First-principles data

With r²SCAN+rVV10, we obtain for (3-dimethylaminopropyl)dimethylindium adsorbed on fluorinated bixbyite In2O3(111), with 10.1 F per nm² (associative (non-dissociative) adsorption at 0.56 nm⁻²) (remark: partly dissociated, with a bond stretched by over 18%; one of several forms of this termination; a bond of the surface opens) a shortest In-F bond length between adsorbate and surface of 2.15 Å, a shortest C-In bond length between adsorbate and surface of 2.16 Å, a largest In-C bond length change, adsorbed minus free molecule of 1.901 Å, a largest In-N bond length change, adsorbed minus free molecule of 0.297 Å and a maximum change in C–C bond length upon adsorption of 0.012 Å.